DFT results

formula, space group, case, functional, remark, result
H/Si(111) (H-capped everywhere but the reacting site), -, "band of the antisymmetric P-H stretch of PH2 bonded to Si (one mode per cell) at the reacting site after the step PH3(g) → PH2* + H* (at two neighbouring top atoms (bare Si and bare Si)), in-plane cell area of 1.2 nm²", r2SCAN+rVV10, the product may have lower forms, mean length of the bonds involved in the stretch 1.423 Å; longitudinal Cartesian force constant between the bonded atoms 19.6 eV/Å²
atomic O adsorbed on amorphous SiO2 with 4.1 F per nm², -, 0.69 adsorbates per nm², r2SCAN+rVV10, "distant slab atoms move, so it may depend on the cell's size; one small patch, and a learned potential made the glass; the surface is metastable, as it has a lower form; a bond of the surface opens", deformation energy of the surface 3.56 eV; adsorbate-surface interaction energy E_int at the adsorbed geometry -5.16 eV; nonlocal vdW term of the adsorption energy -0.09 eV; change in vibrational zero-point energy (ZPE) due to adsorption 0.10 eV; top harmonic vibrational wavenumber of the adsorbate 1022 cm-1
one H2 molecule on free-standing monolayer h-BN with a single N vacancy, -, "the relaxed defect's two sides differ, and one is called the upper, dissociated and chemisorbed", r2SCAN+rVV10, "one such state, which may not be the lowest", height of its centre of mass above the sheet's mid-plane 0.00 Å; lateral offset d∥ of the centre of mass relative to the defect centre 0.38 Å; Bader charge of the molecule's atoms together -1.27 e; minimum H(molecule)–B(membrane) separation 1.20 Å; H-H distance between the molecule's formerly bonded atoms 2.983 Å; max. atomic displacement (sheet) 0.58 Å
OH-terminated amorphous InGaZnO₄ (6.9 OH nm⁻²), -, "surface O atom (bonded to 2 Ga and In, and to Zn of the adsorbate; 2.4 Å below the adsorbate-free surface's top heavy atom) beside intact adsorbed ZnCl2, adsorbate coverage of 0.86 per nm²", r2SCAN on r2SCAN+rVV10 geometries, "one small patch, and a learned potential made the glass; the surface is metastable, as it has a lower form; a bond of the surface opens", "ground-state q_Bader(O) -1.28 e; Bader charge on O in the core-hole state, including the charge of the hole -0.81 e"
zinc-blende SiGe, F-43m, "B on Si's site next to a vacancy of Si, an ordered alloy, charge 0, spin 1/2, about Cs symmetry, nucleus: Si with 4 Ge at 2.39 to 2.44 Å, 5.91 Å from the atom with the most spin, mean of 2 alike", DD-PBE0 on HSE06 geometries, the isotropic part lacks core polarization, isotropic ²⁹Si hyperfine parameter A_iso -14.1 MHz; anisotropic part b of the silicon-29 hyperfine interaction (where A∥ = a + 2b) -4.35 MHz
amorphous In-Ga-Zn oxide (In:Ga:Zn = 1:3:6), -, "Ga atom (bonded to 4 O at 1.83 to 1.92 Å) (the lower in coupling of 2 such), defect-free, quenched sample 1", DFT-r2SCAN, such values missed their lab check; a learned potential made the glass, quadrupole interaction constant C_Q of the ⁷¹Ga nucleus 12.9 MHz; EFG asymmetry parameter η 0.54
the gas-phase dissociative ionization e⁻ + BH(NMe2) → BH + NMe2⁺ + 2 e⁻, -, -, B2GP-PLYP-D3(BJ)//ωB97X-D3(BJ), "not checked against measurements; a ground state's spin is unsure; the ion is taken intact, though it has a lower isomer", thermodynamic threshold energy at 0 K 13.56 eV
Ce-doped monoclinic Hf₀.₅Zr₀.₅O₂ (P21/c) with 3.12% of cation sites substituted, -, "no applied stress, one SQS realization with cell contents Zr₁₆Hf₁₅CeO₆₄", HSE06 on r2SCAN+rVV10 geometries, not checked against measurements, "offset of the highest occupied level from that of the polar Pca2_1 phase, aligned at the anions 0.01 eV; E_CBM − E_CBM(polar Pca21 phase), aligned at the anions 0.07 eV"